First-principles data

transition-state theory with Eckart tunneling on r2SCAN-D4//ωB97X-D3(BJ) gives the gas-phase formation of SiCl(NH2)3 and HCl from SiCl2(NH2)2 and NH3 by protonolysis (remark: the same calculation in ωB97M-V missed its lab check on rates) a log10 of the rate constant in cm³ molecule⁻¹ s⁻¹ (100 °C, high-pressure limit) of -14.5, a log10 of the rate constant in cm³ molecule⁻¹ s⁻¹ (200 °C, high-pressure limit) of -13.8, a log10 of the rate constant in cm³ molecule⁻¹ s⁻¹ (300 °C, high-pressure limit) of -13.6 and a log10 of the rate constant in cm³ molecule⁻¹ s⁻¹ (400 °C, high-pressure limit) of -13.6.

HSE06 ΔSCF on r2SCAN+rVV10 geometries gives a surface O atom (bonded to H and 2 Sn; level with the adsorbate-free surface's top heavy atom) beside reacted HCOOH (split into CHO2 (on Sn) and H (on O)) on bare (110)-oriented surface of rutile-structured SnO2 (coverage 0.78 per nm²) (remark: its lab check passed, but had no case like this; other products may be lower) a core-level O 1s binding energy (from the vacuum level of the adsorbate-free surface, calibrated to one measured line) of 538.78 eV and a core-level O 1s binding-energy shift (relative to the substrate's own line) of 1.78 eV.

rev-vdW-DF2 gives the reaction TiBr4* → TiBr3* + Br* on Al-terminated γ-TiAl(110) precovered with 3.7 CH3CH(CH2)CH3 per nm² (1.37 nm² cell) (remark: this method missed its lab check on clean surfaces' barriers; the surface itself rearranges; the layer rearranges into a higher form than its reference, and a lower one may exist; may include a further rebuilding of the surface; getting through the layer probably has a higher barrier; no saddle, as the path falls straight to the products) an energy of the proposed path's top relative to the gas-phase reactant of -0.40 eV.

HSE06-D3(BJ)//r2SCAN+rVV10 predicts that the etch step (*O)Si(OH)3 + H2O(g) → *OH + Si(OH)4(g) (H2O breaking the last Si-O back bond; once the site has reacted with 2 H2O) on amorphous SiO2 with 1.4 free OH per nm² (at the Si that starts bonded to O at 1.62, O at 1.63, O at 1.63 and O at 1.64 Å, whose 1.64 Å bond breaks, 1.45 nm² cell) (remark: not checked against measurements; one patch of a glass that a learned potential made; one site of one small amorphous model; the surface is metastable, as it has a lower form) has an adsorption energy before reaction (negative if bound) of -1.25 eV, a reaction energy (from the separated reactants to the separated products) of 0.86 eV, a reaction energy (from the separated reactants to the separated products, at the best site found) of 0.80 eV, a reaction energy (from the separated reactants to the adsorbed products, before desorption) of -0.29 eV and a desorption energy of the gaseous product of 1.15 eV.

harmonic transition-state theory on r2SCAN+rVV10//rev-vdW-DF2 gives the reaction NH2* → NH* + H* on Ru(10-15) precovered with 8.9 NH per nm² (1.35 nm² cell) (remark: the same calculation in rev-vdW-DF2 missed its lab check on clean surfaces' barriers; the layer rearranges into a higher form than its reference, and a lower one may exist) a log10 of the backward rate constant in s⁻¹ (300 °C, per site at unit coverages) of 4.3.

RPBE//r2SCAN+rVV10 predicts that the etch step *Ni + *F → NiF(g) (the Ni is an adatom, and takes F from the terrace) on Ni(111) with 1.2×10¹⁴ cm⁻² F adsorbed on the terrace (0.83 nm² cell) (remark: not checked against measurements; a higher saddle may lie on the way) has an activation barrier of 0.26 eV and a reverse barrier (from the adsorbed products) of 0.52 eV.

rev-vdW-DF2 + harmonic transition-state theory gives diffusion of H toward the bulk at the stepped Rh(211) surface (the most weakly bound atom of an adsorbed layer of 9.9 H atoms/nm² (7 per cell), with the others left on the surface, from its most stable site on the surface to that up to 2.15 Å deep, no tunneling) (remark: not checked against measurements; the saddle leads to a state with another adatom moved) a log10 of the rate constant in s⁻¹ (200 °C) of 4.0, a log10 of the rate constant in s⁻¹ (300 °C) of 5.6 and a log10 of the rate constant in s⁻¹ (400 °C) of 6.7.

LAK ΔSCF on r2SCAN geometries predicts that the nearest metal to an H on metal at an O vacancy holding one H (charge +1) in amorphous indium zinc oxide with an atomic In:Zn ratio of 1:5 (remark: not checked against measurements; a learned potential made the glass; without the cell's charged background, about 0.2 eV higher per unit of positive charge; some sites include a lasting rearrangement of the glass) has a core-level Zn 2p binding-energy shift (relative to its element's mean in the defect-free film, mean over 18 sites where that is Zn) of 0.28 eV, a core-level Zn 2p binding-energy shift (relative to its element's mean in the defect-free film, lowest of 18 sites where that is Zn) of -0.08 eV and a core-level Zn 2p binding-energy shift (relative to its element's mean in the defect-free film, highest of 18 sites where that is Zn) of 0.66 eV.